First-principles data

## Li2ClBr [P-4m2]
AFQMC results
cohesive energy: 3.448 eV atom⁻¹

## BTe [No. 164]
AFQMC results
cohesive energy: 4.077 eV atom⁻¹

## Ca2SeF2 [No. 164]
AFQMC results
cohesive energy: 4.968 eV atom⁻¹

## KLi2F3 [No. 139]
AFQMC results
cohesive energy: 4.243 eV atom⁻¹